Calculations on the point defect Sb_Si in 4H-carborundum [P63mc] (4H polytype, hexagonal (h) Si site, charge +1, no free-carrier scattering, averaged over directions) with r2SCAN + T-matrix and Boltzmann transport (remark: this method missed its lab check on dopants that give free carriers; the defect's scattering is probably a little low) yield a phonon thermal conductivity at room temperature and a defect density of 1 × 10¹⁷ cm⁻³ of 425 W/m·K, a lattice thermal conductivity κL (300 K, 1e18 defects/cm³) of 398 W/m·K, a lattice thermal conductivity κl (300 K, 1e19 defects/cm³) of 308 W/m·K and a phononic thermal conductivity at room temperature with 1 × 10²⁰ defects per cubic centimeter of 166 W/m·K.